Relaxed structures from a DFT study of the aqueous cleavage of the Si-C bond of Si(OH)2-CH2 in the ring Si(OH)2CH2(SiH2CH2)2 (a cluster model of SiC or SiCO) by HF; 3 further explicit waters

They can include metastable forms and fragments. Learned potentials proposed many of the starting structures.

The reactants' complex (3 C, 1 F, 19 H, 5 O and 3 Si atoms, singlet), relaxed in B3LYP-D4 in a continuum of water:
31
pbc="F F F"
O 0.116 -0.978 1.456
Si 0.138 0.177 0.278
O -0.491 -0.606 -1.066
C -0.969 1.569 0.802
Si -0.986 3.037 -0.37
C 0.772 3.603 -0.697
Si 1.908 2.24 -1.303
C 1.847 0.793 -0.105
F -0.098 -4.57 -0.566
O -2.275 -2.303 1.886
O 1.595 -3.177 1.058
O -1.829 -2.941 -0.707
H 0.695 -1.781 1.324
H -0.509 -0.16 -1.926
H -0.608 1.933 1.782
H -1.997 1.195 0.951
H -1.804 4.144 0.196
H -1.621 2.635 -1.657
H 1.186 3.994 0.251
H 0.769 4.438 -1.419
H 1.457 1.784 -2.648
H 3.304 2.736 -1.452
H 2.472 -0.035 -0.481
H 2.296 1.136 0.846
H -0.878 -3.859 -0.638
H -2.999 -1.678 2.048
H -1.458 -1.751 1.861
H 1.062 -3.73 0.444
H 2.412 -2.978 0.575
H -1.377 -2.093 -0.949
H -2.134 -2.778 0.226

The products' complex (3 C, 1 F, 19 H, 5 O and 3 Si atoms, singlet), relaxed in B3LYP-D4 in a continuum of water:
31
pbc="F F F"
O 0.35 0.618 -0.834
Si -0.55 0.811 0.507
O -2.056 0.199 0.366
C 0.295 0.144 1.99
Si 0.326 -1.727 2.193
C 1.032 -2.614 0.705
Si 2.884 -2.517 0.428
C 3.522 -0.776 0.186
F -0.74 2.433 0.699
O -3.313 1.263 -1.795
O -2.733 3.77 -0.917
O -0.994 0.685 -3.158
H -3.256 2.218 -1.535
H -2.613 0.495 -0.398
H 1.334 0.516 1.986
H -0.193 0.567 2.886
H -1.063 -2.196 2.45
H 1.128 -2.059 3.403
H 0.516 -2.254 -0.203
H 0.777 -3.685 0.807
H 3.239 -3.339 -0.764
H 3.572 -3.139 1.596
H 4.608 -0.789 -0.003
H 3.027 -0.296 -0.673
H 3.337 -0.156 1.077
H -0.748 1.427 -3.731
H -4.232 1.1 -2.056
H -2.06 3.502 -0.266
H -3.407 4.237 -0.399
H -1.894 0.906 -2.82
H -0.094 0.657 -1.727

An intermediate (3 C, 1 F, 19 H, 5 O and 3 Si atoms, singlet), relaxed in B3LYP-D4 in a continuum of water:
31
pbc="F F F"
O -2.655 1.033 0.506
Si -1.193 0.358 0.521
O 0.043 1.227 0.957
C -1.195 -1.446 0.811
Si 0.037 -2.483 -0.171
C -0.138 -2.062 -1.993
Si -0.059 -0.246 -2.351
C 1.595 0.552 -2.127
F 0.049 3.591 0.989
O -2.632 3.677 0.48
O 2.403 0.214 1.813
O 1.552 -1.75 3.572
H -2.818 4.05 -0.396
H 0.069 2.521 0.977
H -2.211 -1.819 0.593
H -1.006 -1.599 1.889
H 1.416 -2.187 0.286
H -0.244 -3.919 0.068
H -1.11 -2.448 -2.347
H 0.653 -2.574 -2.57
H -0.989 0.39 -1.27
H -0.774 0.174 -3.577
H 2.268 0.224 -2.937
H 2.043 0.262 -1.164
H 1.511 1.649 -2.164
H -1.673 3.838 0.631
H -2.72 2.039 0.47
H 2.825 -0.191 1.04
H 1.553 0.586 1.467
H 1.532 -2.582 3.076
H 1.869 -1.079 2.92

An intermediate (3 C, 1 F, 19 H, 5 O and 3 Si atoms, singlet), relaxed in B3LYP-D4 in a continuum of water:
31
pbc="F F F"
O -1.946 0.299 -0.19
Si -0.599 -0.637 0.372
O 0.455 0.816 0.191
C -0.299 -0.735 2.239
Si 1.429 -1.288 2.699
C 2.062 -2.616 1.535
Si 2.14 -2.07 -0.259
C 0.457 -1.56 -0.895
F -1.739 -2.018 0.466
O -1.753 1.854 -2.17
O -2.725 4.22 -1.653
O 0.784 1.947 -2.126
H -1.876 1.228 -1.343
H 0.273 1.517 0.833
H -0.452 0.262 2.688
H -1.018 -1.422 2.713
H 1.458 -1.796 4.103
H 2.37 -0.132 2.659
H 3.062 -2.952 1.864
H 1.387 -3.489 1.603
H 2.702 -3.173 -1.095
H 3.103 -0.938 -0.371
H 0.621 -0.913 -1.773
H -0.067 -2.463 -1.242
H -2.758 -0.229 -0.23
H -2.135 2.765 -1.946
H -0.727 1.949 -2.272
H -2.482 4.539 -0.768
H -3.696 4.232 -1.664
H 1.204 1.326 -2.74
H 0.764 1.478 -1.226
